{"compound": "diamond cubic Si", "space_group": "Fd-3m", "system": "As on Si's site next to S on Si's site, charge 0, spin 1/2, about Cs symmetry, nucleus: Si with 1 S at 2.30 Å and 3 Si at 2.33 to 2.35 Å, with the most spin, mean of 2 alike", "method": "PBEsol on HSE06 geometries", "remark": "the cell is far too small for this state; the isotropic part lacks core polarization", "²⁹Si isotropic hyperfine coupling constant [MHz]": -22.4, "axial spin-dipolar term b of the ²⁹Si A-tensor (A∥ = a_iso + 2b) [MHz]": -7.69}